DFT results

Calculations on Be on Ga's site next to interstitial H in beta-Ga2O3 (C2/m) (charge +1, spin 1/2, on the Ga site with 4 O at a mean 1.84 Å, about C1 symmetry, nucleus: O with 3 Ga at 1.87 to 1.99 Å, 2.41 Å from the atom with the most spin) with DD-PBE0 on HSE06 geometries yield an isotropic hyperfine parameter a for ¹⁷O of -50.2 MHz, a uniaxial hyperfine constant b of the oxygen-17 nucleus (A∥ = a + 2b) of -36.6 MHz, a nuclear quadrupole coupling constant of ¹⁷O of 1.59 MHz and an atomic spin population (Voronoi partitioning) of 0.214 electrons. With PBEsol on HSE06 geometries, we obtain for a Mg_{C}-O_{C} pair in diamond (carbon) (charge +1, spin 3/2, about Cs symmetry, nucleus: O with 2 C at 1.42 Å and 1 Mg at 1.72 Å, part of the defect, 2.09 Å from the atom with the most spin) (remark: the ground state is unsure) an isotropic hyperfine parameter a for ¹⁷O of -59.4 MHz, a uniaxial hyperfine constant b of the oxygen-17 nucleus (A∥ = a + 2b) of -5.18 MHz, a nuclear quadrupole coupling constant of ¹⁷O of -11.8 MHz and an atomic spin population (Voronoi partitioning) of 0.108 electrons. Calculations on a Cl_{O}-Y_{Al} pair in α-aluminum(III) oxide (R-3c) (charge 0, spin 1/2, about C1 symmetry, nucleus: O with 4 Al at 1.86 to 1.99 Å, 3.13 Å from the atom with the most spin) with HSE06 hybrid DFT (remark: this charge is never the stable one) yield an isotropic hyperfine parameter a for ¹⁷O of -49.0 MHz, a uniaxial hyperfine constant b of the oxygen-17 nucleus (A∥ = a + 2b) of -2.24 MHz, a nuclear quadrupole coupling constant of ¹⁷O of 2.14 MHz, an asymmetry of the EFG tensor of 0.40, an atomic spin population (Voronoi partitioning) of 0.042 electrons and a spin-up minus spin-down s occupation in the atom's PAW sphere of 0.005 electrons. With HSE06 hybrid DFT, we obtain for the point defect Rh_{Zr} in monoclinic zirconium(IV) oxide (charge 0, spin 1/2, about C1 symmetry, nucleus: O with 1 Rh at 2.08 Å and 3 Zr at 2.18 to 2.30 Å, 2.08 Å from the atom with the most spin) an isotropic hyperfine parameter a for ¹⁷O of -6.52 MHz, a uniaxial hyperfine constant b of the oxygen-17 nucleus (A∥ = a + 2b) of -6.90 MHz, a nuclear quadrupole coupling constant of ¹⁷O of -3.69 MHz, an asymmetry of the EFG tensor of 0.39, an atomic spin population (Voronoi partitioning) of 0.035 electrons and a spin-up minus spin-down s occupation in the atom's PAW sphere of 0.001 electrons. With PBEsol on HSE06 geometries, we obtain for an Ag_{Zn}-Mg_{Zn} pair in wurtzite zinc monoxide (charge 0, spin 1/2, about C1 symmetry, nucleus: O with 3 Zn at 1.94 Å and 1 Ag at 2.29 Å, 2.29 Å from the atom with the most spin) an isotropic hyperfine parameter a for ¹⁷O of -11.2 MHz, a uniaxial hyperfine constant b of the oxygen-17 nucleus (A∥ = a + 2b) of -12.9 MHz, a nuclear quadrupole coupling constant of ¹⁷O of 1.06 MHz and an atomic spin population (Voronoi partitioning) of 0.080 electrons. Calculations on the point defect Ni_{Ti} in tetragonal strontium titanium trioxide (I4/mcm) (charge -1, spin 1/2, about C1 symmetry, nucleus: O with 1 Ni at 1.90 Å, 1 Ti at 1.99 Å and 4 Sr at 2.65 to 2.77 Å, 1.9 Å from the atom with the most spin) with r2SCAN on HSE06 geometries (remark: some of the distortion may be the host's own; in a test radical the isotropic part was over 25% off the all-electron value) yield an isotropic hyperfine parameter a for ¹⁷O of -9.90 MHz and a uniaxial hyperfine constant b of the oxygen-17 nucleus (A∥ = a + 2b) of 3.39 MHz. With HSE06 hybrid DFT, we obtain for a Si_{Hf}-N_{i} pair in m-hafnium(IV) oxide (charge +2, spin 1/2, about C1 symmetry, nucleus: O with 3 Hf at 2.05 to 2.13 Å, 2.51 Å from the atom with the most spin) an isotropic hyperfine parameter a for ¹⁷O of -5.05 MHz, a uniaxial hyperfine constant b of the oxygen-17 nucleus (A∥ = a + 2b) of -2.09 MHz, an atomic spin population (Voronoi partitioning) of 0.012 electrons, a spin-up minus spin-down s occupation in the atom's PAW sphere of 0.001 electrons and a p-projected spin magnetization within the atom's PAW sphere of 0.008 electrons. Calculations on an Y_{La}-Zr_{La} pair in A-lanthanum sesquioxide (charge 0, spin 1/2, about Cs symmetry, nucleus: O with 1 Zr at 2.06 Å and 3 La at 2.45 to 2.94 Å, 2.06 Å from the atom with the most spin) with DD-PBE0 on HSE06 geometries (remark: this charge is never the stable one) yield an isotropic hyperfine parameter a for ¹⁷O of -12.2 MHz, a uniaxial hyperfine constant b of the oxygen-17 nucleus (A∥ = a + 2b) of -1.31 MHz, a nuclear quadrupole coupling constant of ¹⁷O of 0.84 MHz and an atomic spin population (Voronoi partitioning) of 0.013 electrons. Calculations on the point defect Sc_{Y} in cubic yttrium sesquioxide (charge +1, spin 1/2, on the Y site with 6 O at a mean 2.28 Å, about C1 symmetry, nucleus: O with 1 Sc at 2.18 Å and 3 Y at 2.27 to 2.38 Å, 2.85 Å from the atom with the most spin) with PBEsol on HSE06 geometries yield an isotropic hyperfine parameter a for ¹⁷O of -5.23 MHz, a uniaxial hyperfine constant b of the oxygen-17 nucleus (A∥ = a + 2b) of -13.8 MHz, a nuclear quadrupole coupling constant of ¹⁷O of 1.45 MHz and an atomic spin population (Voronoi partitioning) of 0.091 electrons. With r2SCAN on HSE06 geometries, we obtain for Ir on Si's site in alpha-quartz SiO2 (P3221) (charge -2, spin 1/2, about C1 symmetry, nucleus: O with 2 Si at 1.59 to 1.64 Å, 4.35 Å from the atom with the most spin) (remark: in a test radical the isotropic part was over 25% off the all-electron value) an isotropic hyperfine parameter a for ¹⁷O of -3.10 MHz and a uniaxial hyperfine constant b of the oxygen-17 nucleus (A∥ = a + 2b) of -0.59 MHz. Calculations on a N_{O}-Y_{Ge} pair in alpha-quartz germanium(IV) oxide (P3_121) (charge 0, spin 1, about C1 symmetry, nucleus: O with 1 Ge at 1.70 Å and 1 Y at 2.08 Å, 2.91 Å from the atom with the most spin) with DD-PBE0 on HSE06 geometries yield an isotropic hyperfine parameter a for ¹⁷O of -4.05 MHz, a uniaxial hyperfine constant b of the oxygen-17 nucleus (A∥ = a + 2b) of -1.73 MHz, a nuclear quadrupole coupling constant of ¹⁷O of -6.10 MHz and an atomic spin population (Voronoi partitioning) of 0.018 electrons. Calculations on an O_{P}-H_{i} pair in cubic gallium monophosphide (charge +1, spin 1/2, about Cs symmetry, nucleus: O with 1 H at 0.99 Å and 2 Ga at 2.03 to 2.04 Å, part of the defect, 3.17 Å from the atom with the most spin) with r2SCAN on HSE06 geometries (remark: this charge is never the stable one; in a test radical the isotropic part was over 25% off the all-electron value) yield an isotropic hyperfine parameter a for ¹⁷O of -120 MHz and a uniaxial hyperfine constant b of the oxygen-17 nucleus (A∥ = a + 2b) of -11.7 MHz.